C2Cl4Lu3Sc (space group Pm) was studied in MS-PBEl (remark: doubtful: it includes the strain energy of another functional's geometry), where its enthalpy of mixing ΔH_mix from the R-3m end members Lu2CCl2 and Sc2CCl2 equals 2.738 meV atom⁻¹.